DFT results

MnP-type nickel monosilicide (space group Pnma); DFT (LDA); electronic DOS in a window of about ±0.2 eV centered on the Fermi energy: 0.283 states/eV per atom
HfSn2Se6 (space group P-3m1), neutral Se vacancy (site 3 of 3), 36-atom cell, from the pure elements; PET-OMat-S+D3(BJ) (machine-learned potential); E_f: 1.45 eV
Ru2AlSi (space group P4/mmm), (110) surface, 8.3 Å film; MS-B86bl; vacuum work function: 4.65 eV
skutterudite iridium triarsenide, cobalt substitutional on iridium, 1 in 8; PET-OMat-S (machine-learned potential); substitution energy: 0.56 eV
FeAl6 (space group Cmcm); r2SCAN+rVV10+SOC; electronic DOS in a window of about ±0.4 eV centered on the Fermi energy: 0.307 states/eV per atom
Ru2ZnAl3 (space group P4/mmm), Li substituting for Zn, 1 in 4; AM05 (remark: doubtful: it includes the strain energy of another functional's geometry); substitution energy: 0.05 eV
cadmium magnesium zinc sulfide Cd2MgZn3S6 (space group Pm); DFT (PBEsol); average distance between Zn and its 4 nearest neighbours: 2.356 Å; average distance between Mg and its 4 nearest neighbours: 2.432 Å
(11-20) intermetallic BaIrIn2 surface (space group R3m), 9.3 Å film; hybrid DFT (HSE06); computed electronic band gap: 0.00 eV
Cu2 Mg1 S2 Se2 Si1 (space group Fmm2), antimony substitutional on silicon, 1 in 4; DFT (LDA) (remark: doubtful: it includes the strain energy of another functional's geometry); substitution energy: 2.26 eV
(100) intermetallic Np2Rh2In surface (space group P4/mbm), 7.5 Å film; DFT (LDA); electronic DOS in a window of about ±0.2 eV centered on the Fermi energy: 3.165 states/eV per atom; spin polarization near the Fermi level: 78.59 %; largest local magnetic moment (spin contribution): 3.392 μ_B
LaNiSiN (space group P4/nmm), P substituting for N, 1 in 8; AM05+U; electronic DOS in a window of about ±0.4 eV centered on the Fermi energy: 0.452 states/eV per atom
hafnium cobalt silicide HfCoSi (space group P4/nmm), (100)-oriented surface, 9.2 Å film; DFT (PBEsol); surface energy σ: 2.68 J m-2
(0001) intermetallic TaRh3 surface (space group P6_3/mmc), 4.4 Å film; DFT (r2SCAN); surface energy σ: 2.39 J m-2
scandium sesquiselenide (Sc2Se3) (space group R-3m); vdW-DF; hole effective mass mh* harmonically averaged over directions: 0.749 m₀
orthorhombic silicon diphosphide (space group Pnma), 2D form, 3 layers; r2SCAN+D3(BJ); ionization energy: 5.78 eV
ZrRuAl (space group P31m); SCAN; electronic DOS in a window of about ±0.4 eV centered on the Fermi energy: 0.655 states/eV per atom